{"formula": "TaS2", "sg": "P-6m2, #187", "xc": "r2SCAN meta-GGA", "remark": "doubtful: it includes the strain energy of another functional's geometry", "formation energy per atom [eV per atom]": -1.22, "observed": "TaS2 (phase not stated): formation enthalpy = -354 kJ/mol (298.15 K)"}
{"formula": "Mo2HfSe6", "sg": "C2/m, #12", "xc": "DFT-LDA", "remark": "doubtful: it includes the strain energy of another functional's geometry", "formation energy per atom [eV per atom]": -0.78}
{"formula": "Lu2CuN3", "sg": "Immm, #71", "xc": "HSE06 hybrid DFT", "remark": "doubtful: it includes the strain energy of another functional's geometry", "formation energy per atom [eV per atom]": -0.85}
{"formula": "Zn4MnSe4Te", "sg": "I-4, #82", "xc": "TM", "remark": "doubtful: it includes the strain energy of another functional's geometry", "formation energy per atom [eV per atom]": -0.50}